formula, space group, case, functional, remark, isotropic hyperfine parameter a(⁶⁹Ga) [MHz], axial hyperfine coupling constant b of ⁶⁹Ga (with A∥ = a + 2b) [MHz]
wurtzite gallium nitride, P63mc, "nearest-neighbor In_Ga–Mn_Ga pair, charge -1, spin 5/2, about Cs symmetry, nucleus: Ga with 4 N at 1.90 to 1.96 Å, 3.16 Å from the atom with the most spin, mean of 2 alike", PBEsol on HSE06 geometries, the isotropic part lacks core polarization, 10.8, 0.57